Compound  Space group  System  Theory  Remark  Result
Co₂P₂O₇(010) surface  P2₁/c  14.5 Å thick film  MS-PBEl  not the ground state  conduction band minimum below the vacuum level 4.52 eV
Chevrel-phase SrMo₆S₈  -  -  PBEsol  -  electronic density of states near the Fermi level (within about 0.4 eV) 0.534 states/eV per atom
YNbSi(100) surface  P4/nmm  7.9 Å thick film  r2SCAN+D3(BJ)  -  specific surface energy 2.12 J/m²
CrB-type NbB  Cmcm  O substituting for B, 1 in 14  HSE06  -  electronic density of states near the Fermi level (within about 0.4 eV) 0.249 states/eV per atom
SrAgIn  P31m  point defect Au(Ag) (next to 3 In and 6 Sr), 1/9 substitution  HSE06  -  electronic density of states near the Fermi level (within about 0.4 eV) 0.502 states/eV per atom
W4Ta7Mo5  P-43m  -  MS2  -  electronic density of states near the Fermi level (within about 0.4 eV) 0.620 states/eV per atom; enthalpy of mixing ΔH_mix from the Fm3̄m end members WMo₃ and WTa₃ -120.1 meV per atom
Ca2MnO4  -  (010) film, about 14 Å thick (on the ordered crystal's own axes), with Mg for the outermost Ca  r2SCAN  -  calculated band-gap energy 1.50 eV
RbNaCuAs  P2₁/m  point defect V(As)⁰, 32-atom supercell, referenced to the pure elements  r2SCAN+SOC  doubtful: it includes the strain energy of another functional's geometry  formation energy 3.73 eV